Computed values

| formula | system | method | remark | net Ni loading per cycle at T = 300 °C [atoms/nm²] | net Ni loading per cycle at T = 400 °C [atoms/nm²] |
|---|---|---|---|---|---|
| thermal ALD of Ni on Ni(111) using Ni(acac)2 and N<sub>2</sub>O | doses: 10 Pa for 2 s then 100 Pa for 10 s, with 5 s purges, acac: acetylacetonate | a mean-field microkinetic model on rev-vdW-DF2 (worse than guessing on published processes) | this model missed its lab check; may miss an oxide, with no Hubbard U; the model has no sink for the precursor's carbon, so any that stays limits growth; self-limited growth | 1.7 | 2.5 |